We ran PBEsol ΔSCF on r2SCAN+rVV10 geometries on a surface Hf atom (bonded to 6 O, and to O of the adsorbate; 1.4 Å below the adsorbate-free surface's top heavy atom; one of 2 alike) beside reacted EtCOOH (split into C3H5O2 (on Hf) and H (on O)) on bare (-111) surface of monoclinic HfO$_2$ (coverage 0.76 per nm²) (remark: its lab check passed, but had no case like this; its calibration, in a metal, may not carry over; other products may be lower; less sure for a transition metal in a compound) and found that its Hf 4f7/2 BE (vs. E$_{vac}$ of the adsorbate-free surface, one-point calibration to experiment) is 21.22 eV.